crystal	symmetry	case	functional	remark	result
rhombohedral Fe5V3	R32, #155	-	PBEsol	doubtful	bulk modulus 217 GPa
tetragonal GaGe	P4/nmm, #129	constrained to the SnGe lattice	r2SCAN	doubtful	density of states within about 0.2 eV of the Fermi level 0.428 states/eV per atom; mean Fermi velocity 10.38 10⁵ m/s
VN2S6	R3	+0.75% biaxial strain in the (0001) plane	HISS	-	theoretical band gap 0.00 eV
tetragonal SnAuNi	I4/mmm, #139	ε_[100] = +0.75%, uniaxial	SevenNet-0 (machine-learned potential)	-	lowest optical phonon at the zone centre (negative if imaginary) 33.50 cm⁻¹